BaSr3O4 (Pm-3m), (310) surface / r2SCAN / surface energy per unit area: 0.7 J m-2
tetragonal Ba2AsCl (I41/amd, No. 141), (101) surface / r2SCAN / surface energy per unit area: 0.4 J m-2
MnCo3Ga4 (P4/mmm), (110) surface / r2SCAN / workfunction: 4.7 eV
tetragonal Ti2MoIn (P4/mmm, No. 123) / r2SCAN / volume per atom: 17 Å³/atom
orthorhombic germanium disulfide (Fdd2, No. 43) / a photodiode's simulation (drift-diffusion, with HSE06's gap and AMSET on r2SCAN's bands) / PD bandwidth: 0.67 GHz / bandwidth-efficiency product: 0.67 GHz / saturation photocurrent density: 27.7 A/cm² / QE at 248 nm: 100 %
rhombohedral Zr3O (R-3c, No. 167), (11-20) surface / r2SCAN / workfunction: 3.6 eV
orthorhombic Li2BaSi (Pmmn, No. 59), (101) surface / r2SCAN / valence band maximum below the vacuum level: 2.7 eV
Au2SnF8 (P-1) / r2SCAN+rVV10 / maximum directional lattice thermal conductivity at room temperature from the Boltzmann transport equation with r2SCAN: 2.18 W m⁻¹ K⁻¹
Ti2GaN MAX phase / r2SCAN, from the optical spectrum / Drude plasma energy ħω_p: 3.77 eV
triclinic Fe7Ti5O18 (P1, No. 1) / r2SCAN+U+rVV10 / ρ_calc: 4.86 g cm⁻³ / energy relative to the most stable decomposition products: 7 meV atom⁻¹
Ce2Ni3ZnSi4 (P-4m2) / r2SCAN / E_f: -0.8 eV/atom
orthorhombic BiCu3S3 (P212121, No. 19) / r2SCAN / ρ_calc: 6.12 g cm⁻³ / energy relative to the most stable decomposition products: 12 meV atom⁻¹ / cohesive energy (E_coh): 3.55 eV/atom [lab value: density = 6.19 g/cm³ (wittichenite, calculated from X-ray cell)]